compound; space group; case; method; computed band gap Eg [eV]
NaLiCa2Cl6; R3; 1 + 1 superlattice; DFT-HSE06; 7.03